compound & system & functional & ²⁷Al quadrupolar coupling constant [MHz] & ∫(ρ↑ − ρ↓) dV over the atom's Voronoi cell [electrons] \\
\hline
2H-aluminum nitride & Li-Ti pair (Li$_{Al}$–Ti$_{Al}$), charge -2, spin 1/2, about Cs symmetry, nucleus: Al with 4 N at 1.83 to 1.90 Å, 2.95 Å from the atom with the most spin, mean of 2 alike & PBEsol on HSE06 geometries & -5.93 & 0.009 \\
alpha-alumina & Tc substitutional on Al, charge +2, spin 1, about C1 symmetry, nucleus: Al with 6 O at 1.81 to 2.04 Å, 2.89 Å from the atom with the most spin & PBEsol on HSE06 geometries & -3.23 & 0.005 \\